Computed values

In$_{7}$GaSe$_{4}$S$_{4}$ in #156 / rev-vdW-DF2 / calculated direct gap E$_{g}$,dir 0.427 eV
VTi$_{5}$C$_{6}$ in #12, +0.75% biaxial strain in the (100) plane / TM / average DOS within approximately ±0.4 eV of the Fermi level 0.257 states/eV per atom
Na2UF8 in I4/mmm, +3.6% biaxial strain in the (001) plane / r2SCAN+D3(BJ)+SOC / volume per atom 14.8 Å^3/atom
IrIn2BiO8 in Cmmm, +0.8% biaxial strain in the (001) plane / r2SCAN meta-GGA / maximum spin magnetic moment on a single atom 1.139 μ_B / E$_{strained}$ − E$_{unstrained}$ 1.155 meV/atom / direction-averaged in-plane stress σ$_{ip}$ (positive for tension) 2.136 GPa
AgMg$_{5}$ in #140, on the lattice of AgIn5 / HSE06 hybrid DFT / calculated band gap 0.00 eV
MgAsP in #33 / WC (remark: doubtful: it includes the strain energy of another functional's geometry) / enthalpy of formation -0.27 eV atom⁻¹
Ni$_{5}$In in #65, spins alternating (100) planes / r2SCAN meta-GGA / average DOS within approximately ±0.4 eV of the Fermi level 1.290 states/eV per atom / maximum spin magnetic moment on a single atom 0.351 μ_B / E − E(FM start) 29.27 meV per Ni atom
Lu4NO3 in Pm-3m / r2SCAN meta-GGA / VRH Poisson's ratio 0.240 / aggregate compressional wave velocity V$_{P}$ 5.043 km/s / polycrystalline shear wave velocity 2.951 km/s / elastic Debye temperature θ$_{D}$ 416.1 K
Ag$_{2}$HgSiSe$_{3}$Te in #8 / HSE06 hybrid DFT (remark: doubtful: it includes the strain energy of another functional's geometry) / enthalpy of formation -0.31 eV atom⁻¹
FeCo$_{4}$Ni in #191 / DFT (PBEsol) / crystallographic density D$_{x}$ 9.084 g/cm3 / mean nearest-neighbour (NN) spacing 2.311 angstrom / unit-cell edge length a 3.915 angstrom / lattice constant c 4.823 angstrom / Ni-site bond length averaged over the 14 nearest neighbours 2.543 angstrom
SnSi2 in I4/mmm / DFT-LDA (remark: doubtful: it includes the strain energy of another functional's geometry) / enthalpy of formation 0.33 eV atom⁻¹
TaTi$_{3}$Se$_{6}$Te$_{2}$ in #187 / rev-vdW-DF2 / enthalpy of formation -0.84 eV atom⁻¹
Nb$_{3}$W$_{5}$ in #229, -2.4% biaxial strain in the (001) plane / PET-OMat-S (machine-learned potential) / E$_{strained}$ − E$_{unstrained}$ 25.84 meV/atom / direction-averaged in-plane stress σ$_{ip}$ (positive for tension) -10.66 GPa
Zr$_{2}$CrMnCo$_{2}$ in #63 / HISS (remark: doubtful: it relaxed to a cell whose proportions differ from the given one's by over 8%) / calculated band gap 0.00 eV
ZrIr$_{2}$Si in #63, -2.25% biaxial strain in the (010) plane / PET-OMat-S (machine-learned potential) / E$_{strained}$ − E$_{unstrained}$ 20.36 meV/atom / direction-averaged in-plane stress σ$_{ip}$ (positive for tension) -9.484 GPa
YNiAlGa in #36 / PET-OMat-S (machine-learned potential) / volume per atom 17.6 Å^3/atom